Relaxed structures from a DFT study of an O vacancy near the interface of HfO2/SiO2 on Si(110)

They can include metastable forms and reference structures, such as a clean host or a free molecule. Learned potentials proposed many of the starting structures, and made any amorphous part.

A reaction's end (H5Hf34O129Si122, charge +1), relaxed in r2SCAN:
290
Lattice="10.8885 0 0 0 11.549 0 -0.6497 0.8591 35.8661" pbc="T T T"
Si 2.404 5.844 0.17
Si 8.018 5.997 0.239
Si 6.707 7.969 0.247
Si 2.544 9.862 0.248
Si 6.76 3.953 0.316
Si 1.189 7.902 0.312
Si 7.91 10.025 0.334
Si 6.504 0.362 0.519
Si 8.1 2.044 0.513
Si 2.586 2.126 0.462
Si 1.107 3.932 0.527
Si 1.23 0.221 0.556
Si 3.93 5.956 2.074
Si 9.334 5.972 2.244
Si 5.307 7.902 2.174
Si 3.892 9.795 2.216
Si 5.36 4.063 2.251
Si 10.724 7.907 2.271
Si 9.329 9.843 2.263
Si 5.184 0.201 2.395
Si 10.757 0.166 2.44
Si 9.431 2.096 2.413
Si 3.937 2.176 2.364
Si 10.693 4.05 2.433
Si 2.592 5.981 4.106
Si 6.641 0.18 4.239
Si 6.661 4.068 4.212
Si 8.011 5.99 4.19
Si 1.19 7.885 4.199
Si 6.619 7.886 4.153
Si 2.567 9.79 4.188
Si 7.994 9.801 4.205
Si 1.247 0.182 4.291
Si 7.984 2.115 4.255
Si 2.545 2.154 4.256
Si 1.207 4.084 4.295
Si 5.279 0.195 6.146
Si 3.935 2.133 6.149
Si 5.287 4.06 6.124
Si 3.915 5.975 6.088
Si 9.361 5.985 6.127
Si 5.281 7.887 6.09
Si 10.743 7.89 6.143
Si 3.935 9.809 6.12
Si 9.362 9.807 6.138
Si 10.724 0.19 6.152
Si 9.369 2.126 6.174
Si 10.725 4.065 6.211
Si 1.228 0.192 8.025
Si 7.991 5.983 8.036
Si 6.612 7.888 8.023
Si 6.633 0.202 8.066
Si 2.576 2.129 8.07
Si 8.001 2.129 8.101
Si 1.212 4.048 8.134
Si 6.64 4.051 8.055
Si 2.581 5.962 8.064
Si 1.23 7.9 8.059
Si 2.586 9.82 8.062
Si 7.977 9.807 8.061
Si 9.414 5.995 9.906
Si 5.251 7.885 9.949
Si 10.699 11.728 9.867
Si 3.897 2.138 10.023
Si 9.405 2.123 10.012
Si 5.312 4.028 10.003
Si 3.92 5.931 10.03
Si -0.137 7.916 9.968
Si 3.914 9.826 10.031
Si 9.353 9.815 9.975
Si 5.272 11.753 9.986
Si -0.161 4.071 10.066
Si 6.853 4.022 11.813
Si 8.093 5.995 11.804
Si 6.705 7.875 11.779
Si 1.125 11.735 11.751
Si 2.372 2.17 11.854
Si 1.249 7.867 11.876
Si 8.035 9.823 11.943
Si 6.671 11.771 11.868
Si 8.111 2.06 11.983
Si 2.549 5.939 11.99
Si 2.522 9.845 11.97
Si 1.031 4.071 12.124
Si 5.373 4.093 13.543
Si 5.152 0.436 13.622
Si 3.828 2.338 13.611
Si 5.381 7.999 13.673
Si 4.099 9.919 13.746
Si -0.126 11.72 13.704
Si 4.067 6.001 13.81
Si 9.289 6 13.812
Si -0.066 7.786 13.785
Si 9.501 9.691 13.838
Si 9.227 1.903 14.112
Si 10.454 3.994 14.15
O 1.239 11.88 14.683
H 5.852 0.704 14.883
H 8.298 6.217 14.906
O 6.362 8.323 14.957
O 3.28 2.776 15.148
O 5.632 3.949 15.221
O 0.846 7.813 15.197
O 3.502 5.476 15.311
O 8.771 9.335 15.292
O 8.245 1.477 15.408
O 3.85 9.701 15.38
O 0.279 4.229 15.661
Si 4.103 4.03 15.849
Si 7.285 9.218 15.919
O 6.849 10.773 16.122
Si 1.256 11.552 16.25
O 0.428 10.17 16.403
Si 7.608 0.579 16.615
Si 0.922 8.638 16.571
Si 3.442 9.92 16.9
O 2.701 11.365 16.944
O 0.504 1.158 17.039
Si -0.097 4.518 17.19
O 2.41 8.694 17.218
O 7.197 8.475 17.345
O 9.442 5.416 17.352
O 6.508 1.395 17.52
O 4.043 3.921 17.451
O -0.063 8.04 17.684
O 8.776 11.666 17.657
O 1.103 5.271 17.996
O 10.44 3.2 18.06
O 4.529 9.931 18.109
Si 0.476 1.943 18.421
O 7.061 5.877 18.637
Si 8.656 5.771 18.692
O 1.938 2.317 19.046
Si 6.505 1.791 19.092
O 8.979 7.343 19.178
Hf 6.847 7.938 19.159
Si 10.477 8.022 19.233
O 7.296 3.16 19.314
Hf 3.627 3.718 19.345
Hf 9.122 11.16 19.502
Si 1.273 5.582 19.596
O -0.116 1.036 19.67
O 4.77 7.906 19.662
Si 4.21 9.478 19.65
O 4.995 2.045 19.755
O 2.858 5.61 19.865
O 7.695 9.636 19.867
O 7.249 0.619 19.984
O 0.592 7.01 19.994
O 10.363 9.452 19.992
O 9.002 4.994 20.076
O 2.712 9.794 20.127
O 0.604 4.4 20.471
O 5.023 4.752 20.49
Hf 7 4.55 20.684
O 5.196 10.123 20.763
O 6.688 6.7 21.012
Hf 1.61 1.475 21.102
O 3.006 2.964 21.181
Hf 4.476 6.615 21.39
Hf 6.908 10.732 21.581
O 9.019 11.292 21.556
O 3.191 12.025 21.782
Hf 4.613 2.079 21.923
Hf 10.123 4.733 21.894
O 6.419 3.03 22.029
O 3.091 7.969 22.018
O 0.724 11.209 22.01
O 9.559 7.385 22.111
Hf 2.491 9.995 22.13
Hf 9.977 9.411 22.226
O 8.073 4.992 22.532
O 7.8 9.162 22.549
O 9.522 2.908 22.639
O 5.67 11.982 22.655
O 3.425 5.583 22.814
Hf 7.717 7.096 22.811
O 1.063 2.146 22.884
O 0.937 8.789 22.942
O 0.571 5.534 22.994
O 5.599 7.383 23.11
Hf 10.146 0.883 23.26
Hf 1.788 6.991 23.443
Hf 7.673 2.995 23.648
O 3.862 2.958 23.774
O 3.807 10.013 23.775
O 8.24 1.088 23.933
O 9.754 10.487 23.891
H 5.046 2.547 24.436
Hf 3.978 4.997 24.622
Hf 4.911 8.463 24.631
O 6.354 10.066 24.615
Hf 5.01 11.566 24.566
O 5.908 2.003 24.695
Hf 1.947 2.301 24.785
O 8.328 6.762 24.762
O 3.329 7.156 24.832
O 0.214 1.136 25.033
O 3.216 0.785 25.274
O 2.125 4.268 25.338
O 0.698 6.773 25.35
Hf 8.332 10.459 25.468
O 7.884 3.569 25.595
Hf 7.141 5.458 26.035
O 5.812 7.048 25.976
O 9.852 9.217 26.042
Hf 9.823 7.323 26.11
O 8.89 11.979 26.498
O 4.579 9.288 26.616
O 5.466 11.85 26.602
Hf 6.428 2.385 26.737
O 3.843 5.488 26.719
O 1.622 2.019 26.908
Hf 1.701 5.714 26.892
O 7.431 9.665 27.071
Hf -0.076 12.043 27.059
O 4.405 2.576 27.195
O 8.587 6.159 27.331
Hf 3.286 0.788 27.43
O 6.208 4.323 27.4
O 1.757 10.834 27.401
Hf 4.468 7.39 27.509
O 0.127 4.604 27.576
O 2.476 7.606 27.625
O -0.019 7.298 27.94
Hf 5.835 10.208 27.95
Hf 1.101 9.042 28.273
Hf 4.379 4.205 28.446
O -0.428 1.725 28.489
O 6.841 1.837 28.536
O 2.439 4.549 28.523
O 10.361 10.419 28.472
Hf 1.028 3.019 28.74
Hf 9.759 5.644 28.989
O 5.41 8.525 28.971
O 4.367 11.46 28.986
O 4.892 6.079 29.056
O 2.643 1.798 29.266
O 7.963 11.34 29.488
O 8.238 4.619 29.747
Si 9.404 10.627 29.778
Si 7.308 1.216 29.941
O 0.18 4.343 30.139
O 1.682 8.961 30.087
O 4.67 3.298 30.31
O 8.973 9.181 30.251
Hf 4.112 1.138 30.608
O 8.369 2.187 30.645
O 9.744 6.8 30.583
Hf 5.341 7.198 30.689
O 10.28 11.447 30.848
O 6.045 0.93 30.895
Si 8.167 3.737 31.096
O 7.205 7.442 31.136
Si 8.748 7.904 31.196
O 3.958 8.399 31.348
Si 2.363 8.46 31.495
O 0.389 2.28 31.561
Si 0.045 3.872 31.709
Si 5.175 4.024 31.73
O 4.798 5.569 31.734
O 6.774 3.879 31.888
O 1.792 6.994 31.874
Si -0.277 0.87 32.085
O 9.388 4.087 32.124
O 3.281 11.721 32.088
O 1.111 4.616 32.661
O 9.06 8.383 32.705
O 1.97 9.466 32.681
O 4.408 3.043 32.794
O 9.259 1.122 32.92
O 0.832 11.748 33.024
Si 2.252 10.997 33.118
Si 1.284 6.167 33.165
O -0.193 6.602 33.617
Si 9.596 7.691 34.05
Si 4.349 3.023 34.437
O 2.269 6.399 34.448
Si 8.972 1.148 34.505
O 2.72 10.959 34.675
O 8.404 6.918 34.819
O 8.157 2.49 34.92
O 2.805 3.045 34.909
O 5.12 4.381 34.906
H 5.149 8.812 34.924
O 8.198 11.323 34.898
O 5.037 1.66 34.987
O -0.603 8.827 34.97
O -0.476 1.248 35.189
H -0.487 4.623 35.251

A reaction's end (H5Hf34O129Si122, charge +1), relaxed in r2SCAN:
290
Lattice="10.8885 0 0 0 11.549 0 -0.6497 0.8591 35.8661" pbc="T T T"
Si 2.382 5.833 0.175
Si 7.998 6.001 0.22
Si 6.748 3.946 0.301
Si 1.167 7.891 0.328
Si 6.677 7.965 0.253
Si 2.508 9.853 0.284
Si 7.886 10.016 0.326
Si 6.482 0.358 0.507
Si 8.088 2.031 0.487
Si 2.553 2.116 0.468
Si 1.081 3.927 0.532
Si 1.19 0.213 0.55
Si 3.914 5.945 2.076
Si 5.349 4.054 2.245
Si 9.309 5.965 2.235
Si 5.285 7.894 2.183
Si 3.876 9.79 2.231
Si 10.699 7.897 2.278
Si 9.303 9.835 2.26
Si 5.171 0.195 2.392
Si 10.724 0.162 2.434
Si 9.401 2.091 2.405
Si 3.918 2.168 2.361
Si 10.667 4.043 2.436
Si 2.576 5.971 4.109
Si 6.623 0.173 4.241
Si 6.642 4.06 4.213
Si 7.992 5.982 4.189
Si 1.173 7.877 4.202
Si 6.6 7.877 4.162
Si 2.549 9.783 4.198
Si 7.974 9.793 4.207
Si 1.227 0.176 4.28
Si 2.529 2.147 4.255
Si 7.964 2.108 4.255
Si 1.188 4.076 4.295
Si 5.263 0.187 6.149
Si 10.71 0.182 6.144
Si 3.918 2.126 6.15
Si 5.272 4.052 6.128
Si 3.898 5.967 6.094
Si 9.346 5.977 6.127
Si 5.264 7.878 6.102
Si 10.73 7.881 6.148
Si 3.919 9.801 6.129
Si 9.347 9.798 6.137
Si 9.355 2.119 6.173
Si 10.71 4.057 6.214
Si 7.98 5.975 8.041
Si 6.598 7.878 8.039
Si 1.217 11.731 8.015
Si 6.622 0.193 8.069
Si 2.563 2.122 8.072
Si 7.99 2.12 8.104
Si 1.198 4.041 8.137
Si 6.629 4.043 8.057
Si 2.57 5.953 8.073
Si 1.218 7.891 8.065
Si 2.575 9.811 8.073
Si 7.964 9.797 8.061
Si 10.686 11.716 9.85
Si 9.4 5.991 9.916
Si 3.89 2.13 10.022
Si 9.395 2.112 10.016
Si 5.309 4.019 10.011
Si 3.912 5.921 10.042
Si -0.143 7.909 9.977
Si 5.244 7.875 9.975
Si 3.909 9.817 10.042
Si 9.341 9.803 9.974
Si 5.265 11.745 9.99
Si -0.175 4.065 10.068
Si 1.125 11.719 11.721
Si 2.361 2.159 11.847
Si 6.855 4.01 11.822
Si 8.083 5.994 11.822
Si 6.686 7.869 11.822
Si 1.247 7.866 11.885
Si 8.021 9.813 11.941
Si 6.663 11.764 11.875
Si 8.116 2.046 11.998
Si 2.544 5.933 12.003
Si 2.534 9.838 11.991
Si 1.026 4.062 12.12
Si 5.365 4.074 13.543
Si 5.149 0.427 13.636
Si 3.815 2.321 13.606
Si 5.38 7.985 13.745
Si -0.121 11.686 13.67
Si 4.063 5.985 13.828
Si 9.294 5.995 13.822
Si -0.061 7.789 13.8
Si 9.483 9.681 13.83
Si 4.097 9.91 13.805
Si 9.242 1.883 14.133
Si 10.46 3.989 14.146
O 1.306 11.76 14.581
H 5.859 0.752 14.878
H 8.311 6.203 14.925
O 3.273 2.75 15.149
O 6.337 8.274 15.063
O 5.629 3.917 15.218
O 0.872 7.852 15.198
O 3.502 5.446 15.324
O 8.739 9.353 15.28
O 8.23 1.462 15.409
O 3.83 9.712 15.439
O 0.318 4.267 15.627
Si 4.103 3.997 15.855
Si 7.28 9.22 15.963
O 6.796 10.767 16.125
Si 1.274 11.555 16.167
O 0.414 10.204 16.403
Si 7.577 0.567 16.614
Si 0.912 8.673 16.579
O 0.509 1.26 16.782
Si 3.433 9.954 16.966
O 2.673 11.395 16.96
Si 0.009 4.573 17.167
O 2.379 8.741 17.284
O 9.525 5.418 17.407
O 7.294 8.527 17.425
O 4.064 3.885 17.456
O 6.522 1.396 17.566
O -0.126 8.074 17.645
O 8.752 11.605 17.615
O 1.226 5.402 17.87
O -0.297 3.242 18.04
O 4.55 10.007 18.148
Si 0.544 1.897 18.242
Si 8.779 5.699 18.788
O 7.18 5.832 18.75
O 2.019 2.184 18.892
Si 6.501 1.776 19.147
Hf 6.98 7.927 19.235
Si -0.338 8.048 19.225
O 9.101 7.266 19.298
O -0.043 0.871 19.394
O 7.311 3.132 19.404
Hf 3.673 3.722 19.359
Hf 9.13 11.087 19.445
Si 1.456 5.733 19.462
Si 4.369 9.635 19.737
O 5.004 2.05 19.808
O 3.04 5.722 19.756
O 4.934 8.053 19.766
O 0.802 7.149 19.914
O 7.293 0.614 20.018
O 10.43 9.482 19.953
O 7.765 9.581 20.049
O 9.122 4.829 20.119
O 2.857 9.974 20.193
O 0.817 4.516 20.274
O 5.083 4.742 20.526
Hf 7.059 4.538 20.748
Hf 1.658 1.283 20.815
O 5.32 10.305 20.857
O 2.921 2.914 21.091
O 6.794 6.694 21.091
Hf 4.53 6.649 21.398
O 9.162 11.348 21.473
Hf 10.411 4.252 21.766
Hf 7.012 10.949 21.772
O 0.395 2.321 21.87
O 0.791 11.181 21.918
O 3.097 7.946 21.977
O 3.122 0.578 22.061
Hf 4.487 2.189 22.071
O 9.599 7.615 22.135
O 6.39 3.156 22.183
Hf 2.528 10 22.195
Hf 10.11 9.531 22.254
O 8.39 5.144 22.442
O 5.588 0.583 22.722
O 3.497 5.563 22.789
Hf 7.8 7.287 22.812
O 7.917 9.388 22.849
O 0.565 5.424 22.855
O 1.01 8.786 22.979
Hf 10.122 0.954 23.075
O 9.265 2.88 23.066
O 5.65 7.481 23.109
H 8.412 4.936 23.387
Hf 1.764 6.929 23.378
O 8.03 0.624 23.537
Hf 7.414 2.551 23.812
O 3.723 2.977 23.826
O 3.713 9.963 23.849
O 10.029 10.64 23.921
O 6.2 10.102 24.618
Hf 4.837 11.587 24.628
O 0.364 1.443 24.688
Hf 3.952 5.009 24.652
O 8.256 6.44 24.663
Hf 4.877 8.457 24.669
O 3.289 7.118 24.788
O 6.004 1.672 24.955
Hf 2.048 2.371 25.001
Hf 8.241 10.498 25.155
O 0.669 6.717 25.276
O 3.08 0.724 25.391
O 2.108 4.351 25.437
O 7.713 3.469 25.61
O 9.375 8.924 25.639
Hf 7.007 5.347 26.039
O 5.79 7.049 26.003
Hf 9.725 7.131 26
O 9.033 12.059 26.092
O 4.574 9.265 26.658
O 5.123 11.796 26.743
Hf 6.217 2.336 26.832
O 3.807 5.543 26.788
Hf 1.653 5.78 26.928
O 1.547 2.02 26.966
O 7.405 10.117 26.983
Hf -0.131 12.1 26.98
O 4.235 2.589 27.289
O 8.481 6.121 27.32
O 1.68 10.808 27.416
O 6.143 4.275 27.516
Hf 3.2 0.714 27.561
O 0.055 4.651 27.587
Hf 4.466 7.429 27.558
O 2.442 7.657 27.666
O -0.098 7.34 27.841
Hf 5.828 10.29 27.994
Hf 1.033 9.03 28.301
O 10.247 10.487 28.325
O 10.345 1.756 28.407
O 6.76 1.54 28.516
Hf 4.287 4.266 28.494
O 2.335 4.553 28.548
Hf 0.944 3.017 28.786
Hf 9.667 5.633 28.968
O 5.502 8.53 28.971
O 4.825 6.116 29.131
O 4.27 11.431 29.133
O 2.522 1.783 29.361
Si 9.414 10.628 29.733
O 7.898 11.219 29.685
O 8.169 4.613 29.766
Si 7.241 1.136 30
O 0.089 4.327 30.149
O 1.606 8.965 30.12
O 9.219 9.119 30.172
O 4.614 3.336 30.333
O 8.312 2.17 30.591
O 9.744 6.737 30.598
Hf 4.043 1.169 30.69
Hf 5.368 7.243 30.712
O 10.32 11.483 30.753
O 5.982 0.961 30.975
Si 8.116 3.704 31.099
O 7.248 7.553 31.096
Si 8.813 7.917 31.169
O 3.929 8.412 31.301
Si 2.338 8.451 31.498
O 0.363 2.276 31.571
Si -0.01 3.863 31.722
Si 5.149 4.043 31.751
O 4.855 5.607 31.779
O 6.738 3.824 31.913
O 1.787 6.977 31.879
Si -0.293 0.846 32.054
O 9.331 4.038 32.139
O 3.254 11.725 32.161
O 1.062 4.612 32.66
O 9.11 8.42 32.675
O 1.979 9.434 32.715
O 4.352 3.059 32.796
O 9.229 1.067 32.882
O 0.785 11.692 33
Si 1.258 6.16 33.168
Si 2.217 10.972 33.151
O -0.216 6.606 33.622
Si 9.586 7.714 34.039
Si 4.311 3.022 34.441
Si 8.956 1.116 34.476
O 2.243 6.382 34.452
O 2.67 10.952 34.708
O 8.365 6.961 34.784
O 8.148 2.462 34.898
O 2.768 3.039 34.913
O 5.088 4.377 34.906
H 5.115 8.81 34.933
O 8.178 11.298 34.887
O 5.004 1.657 34.981
O -0.614 8.834 34.976
O -0.486 1.22 35.152
H -0.512 4.621 35.255

A reaction's end (H5Hf34O129Si122, charge +1), relaxed in r2SCAN:
290
Lattice="10.8885 0 0 0 11.549 0 -0.6497 0.8591 35.8661" pbc="T T T"
Si 2.398 5.85 0.167
Si 8.014 6.003 0.243
Si 6.704 7.977 0.248
Si 2.538 9.87 0.248
Si 6.755 3.96 0.317
Si 1.184 7.909 0.311
Si 7.906 10.033 0.334
Si 6.499 0.371 0.516
Si 2.582 2.134 0.462
Si 8.096 2.052 0.512
Si 1.102 3.94 0.528
Si 1.224 0.23 0.553
Si 3.926 5.963 2.073
Si 9.331 5.979 2.247
Si 5.303 7.909 2.175
Si 3.888 9.803 2.216
Si 5.356 4.07 2.252
Si 10.721 7.914 2.271
Si 9.325 9.849 2.264
Si 5.181 0.208 2.394
Si 10.753 0.173 2.439
Si 9.426 2.103 2.414
Si 3.933 2.183 2.364
Si 10.689 4.056 2.435
Si 2.59 5.987 4.107
Si 6.638 0.186 4.239
Si 6.658 4.074 4.213
Si 8.008 5.997 4.194
Si 1.187 7.892 4.199
Si 6.615 7.893 4.155
Si 2.564 9.796 4.189
Si 7.991 9.808 4.207
Si 1.244 0.189 4.29
Si 7.981 2.121 4.257
Si 2.542 2.16 4.258
Si 1.204 4.091 4.296
Si 5.278 0.201 6.147
Si 5.285 4.066 6.126
Si 3.913 5.981 6.09
Si 9.359 5.99 6.13
Si 5.279 7.893 6.093
Si 10.741 7.895 6.144
Si 3.933 9.815 6.121
Si 9.36 9.813 6.14
Si 10.723 0.196 6.153
Si 3.933 2.139 6.151
Si 9.367 2.132 6.176
Si 10.723 4.071 6.214
Si 1.227 0.197 8.027
Si 7.99 5.987 8.04
Si 6.61 7.893 8.027
Si 6.632 0.207 8.067
Si 2.575 2.134 8.074
Si 8.001 2.134 8.104
Si 1.211 4.054 8.137
Si 6.638 4.056 8.057
Si 2.581 5.967 8.067
Si 1.229 7.905 8.059
Si 2.585 9.825 8.064
Si 7.976 9.812 8.063
Si 9.414 6 9.91
Si 10.698 11.734 9.869
Si 3.896 2.143 10.026
Si 9.405 2.128 10.016
Si 5.313 4.032 10.007
Si 3.919 5.935 10.035
Si -0.137 7.921 9.967
Si 5.251 7.889 9.955
Si 3.914 9.831 10.033
Si 9.353 9.82 9.977
Si 5.272 11.758 9.987
Si -0.16 4.076 10.071
Si 6.857 4.025 11.816
Si 8.095 5.999 11.811
Si 6.706 7.879 11.785
Si 1.124 11.741 11.755
Si 2.373 2.175 11.861
Si 1.246 7.873 11.875
Si 8.035 9.827 11.944
Si 6.673 11.775 11.869
Si 8.115 2.062 11.989
Si 2.55 5.946 11.996
Si 2.52 9.851 11.971
Si 1.032 4.076 12.131
Si 5.375 4.098 13.543
Si 5.154 0.438 13.623
Si 3.832 2.343 13.617
Si 5.382 8.007 13.681
Si 4.096 9.924 13.746
Si -0.121 11.717 13.711
Si 4.07 6.007 13.815
Si 9.29 6.005 13.82
Si -0.066 7.793 13.787
Si 9.497 9.697 13.841
Si 9.232 1.904 14.122
Si 10.455 3.998 14.16
O 1.249 11.846 14.687
H 5.859 0.696 14.883
H 8.299 6.225 14.913
O 6.356 8.343 14.968
O 3.289 2.779 15.156
O 5.64 3.954 15.22
O 0.862 7.822 15.187
O 3.509 5.48 15.317
O 8.762 9.359 15.295
O 8.242 1.483 15.414
O 3.848 9.705 15.38
O 0.277 4.229 15.673
Si 4.113 4.034 15.855
Si 7.281 9.235 15.932
O 6.842 10.788 16.154
Si 1.265 11.536 16.258
O 0.432 10.158 16.434
Si 7.611 0.595 16.632
Si 0.936 8.625 16.575
Si 3.452 9.91 16.906
O 0.519 1.161 17.023
O 2.706 11.352 16.961
Si -0.096 4.504 17.205
O 2.424 8.681 17.22
O 9.438 5.393 17.378
O 7.208 8.476 17.351
O 6.533 1.428 17.55
O 4.065 3.926 17.456
O -0.045 7.997 17.674
O 8.79 11.673 17.656
O 1.103 5.248 18.017
O 10.442 3.182 18.068
O 4.547 9.913 18.11
Si 0.494 1.932 18.412
Si 8.665 5.754 18.723
O 7.071 5.863 18.671
O 1.957 2.316 19.031
Si 6.521 1.8 19.131
O 8.993 7.331 19.181
Hf 6.864 7.934 19.166
Si 10.497 8 19.225
O 7.33 3.153 19.393
Hf 3.662 3.708 19.353
Hf 9.139 11.141 19.491
Si 1.279 5.556 19.617
O -0.09 1.018 19.659
O 4.778 7.89 19.671
Si 4.23 9.467 19.654
O 5.017 2.064 19.791
O 2.865 5.591 19.877
O 7.718 9.622 19.881
O 7.266 0.607 19.992
O 0.606 6.993 20
O 10.392 9.443 19.959
O 9.017 4.993 20.117
O 2.733 9.798 20.124
O 0.607 4.377 20.498
O 5.033 4.76 20.535
Hf 7.013 4.564 20.739
O 5.217 10.102 20.771
O 6.703 6.723 21.027
Hf 1.636 1.482 21.077
O 3.007 2.976 21.174
Hf 4.48 6.621 21.403
O 9.05 11.274 21.54
Hf 6.914 10.75 21.59
O 3.2 12.046 21.808
Hf 10.112 4.638 21.925
Hf 4.592 2.134 22.02
O 3.117 7.971 22.032
O 0.747 11.212 21.989
O 6.392 3.095 22.123
O 9.569 7.419 22.092
Hf 2.513 10.003 22.125
Hf 9.992 9.405 22.193
O 9.479 2.803 22.633
O 8.081 5.006 22.57
O 7.801 9.188 22.586
O 5.681 12.018 22.622
O 3.36 5.574 22.811
Hf 7.75 7.121 22.803
O 1.048 2.153 22.857
O 0.956 8.791 22.904
O 0.51 5.537 23.01
Hf 10.209 0.818 23.212
O 5.61 7.297 23.151
Hf 1.754 6.998 23.435
Hf 7.658 2.778 23.69
O 3.764 2.967 23.779
O 3.805 10.017 23.755
O 8.281 0.89 23.904
O 9.832 10.434 23.88
H 5.836 4.753 24.598
Hf 3.868 4.897 24.588
Hf 4.881 8.476 24.608
O 6.309 10.103 24.599
Hf 4.998 11.647 24.568
O 6.048 1.886 24.741
Hf 1.916 2.285 24.773
O 8.321 6.776 24.771
O 3.301 7.138 24.824
O 0.208 1.107 25.014
O 3.158 0.765 25.254
O 2.037 4.303 25.302
O 0.672 6.822 25.347
Hf 8.316 10.523 25.381
O 7.853 3.619 25.51
O 5.831 7.043 25.983
O 9.816 9.262 26.048
Hf 7.183 5.503 26.073
Hf 9.808 7.378 26.117
O 8.873 12.009 26.48
O 4.554 9.246 26.59
O 5.331 11.832 26.632
Hf 6.366 2.365 26.701
O 3.817 5.458 26.679
O 1.592 2.032 26.89
Hf 1.675 5.735 26.883
O 7.394 9.746 27.006
Hf -0.107 12.038 27.05
O 4.357 2.588 27.152
O 6.169 4.316 27.339
Hf 3.261 0.778 27.417
O 8.563 6.179 27.352
O 1.741 10.831 27.393
Hf 4.457 7.36 27.478
O 0.104 4.625 27.573
O 2.459 7.595 27.63
O -0.048 7.319 27.943
Hf 5.798 10.195 27.922
Hf 1.1 9.052 28.277
Hf 4.351 4.19 28.431
O -0.442 1.726 28.484
O 6.8 1.794 28.503
O 2.417 4.565 28.508
O 10.355 10.423 28.473
Hf 1.013 3.02 28.719
O 5.408 8.498 28.936
Hf 9.762 5.653 29.01
O 4.89 6.056 29.028
O 4.319 11.435 28.992
O 2.634 1.817 29.246
O 7.957 11.33 29.493
O 8.228 4.629 29.736
Si 9.398 10.626 29.78
Si 7.285 1.206 29.916
O 0.169 4.338 30.134
O 1.677 8.97 30.091
O 8.983 9.172 30.246
O 4.657 3.293 30.298
Hf 4.095 1.128 30.593
O 8.343 2.189 30.611
O 9.746 6.797 30.607
Hf 5.338 7.19 30.66
O 10.274 11.448 30.848
O 6.027 0.925 30.88
Si 8.152 3.733 31.079
O 7.201 7.441 31.119
Si 8.741 7.905 31.201
O 3.96 8.392 31.324
Si 2.368 8.459 31.491
O 0.386 2.277 31.568
Si 0.034 3.867 31.706
Si 5.162 4.022 31.715
O 4.787 5.569 31.709
O 6.761 3.879 31.872
O 1.791 6.995 31.87
Si -0.284 0.867 32.087
O 9.373 4.076 32.109
O 3.266 11.73 32.086
O 1.094 4.62 32.657
O 9.038 8.391 32.71
O 1.988 9.461 32.686
O 4.399 3.055 32.791
O 9.25 1.128 32.916
O 0.817 11.731 33.024
Si 2.248 10.998 33.119
Si 1.274 6.171 33.16
O -0.202 6.614 33.608
Si 9.588 7.699 34.051
Si 4.344 3.034 34.434
O 2.258 6.401 34.444
Si 8.968 1.157 34.503
O 2.715 10.967 34.676
O 8.402 6.921 34.825
O 8.153 2.498 34.92
O 2.801 3.055 34.909
O 5.116 4.391 34.905
H 5.147 8.818 34.925
O 8.197 11.331 34.9
O 5.033 1.67 34.984
O -0.608 8.834 34.968
O -0.477 1.261 35.181
H -0.491 4.631 35.251
